We ran rev-vdW-DF2 on a parallel bilayer of GaSe-type AlSe on SnS2 in AbC CaaC stacking (stacking listed bottom to top, anions in uppercase, layers strained to a common in-plane lattice constant) (remark: not checked against measurements) and found that its out-of-plane potential difference (top minus bottom, in vacuum) is 37.1 mV.